DFT results

Within DFT (r2SCAN), BaCm2O4 (Pnma) is found to have a volume of 16.8 Å³/atom.